V_O plus 2 N replacing 2 neighboring O, near the a-HfO$_2$/a-In$_2$O$_3$ heterointerface, at a depth of 5.4 Å in amorphous HfO$_2$ from interface 1
functional: TASK
remark: one site in one model; involves a charge at which two N have bonded as N2 or its anion; the defect moves or rebonds away from this site; includes a wider rearrangement of the stack; an unsure charge correction; the same calculation in HSE06 missed its lab check
E(+6/+4) − E$_V$, with E$_V$ of amorphous In$_2$O$_3$: 1.84 eV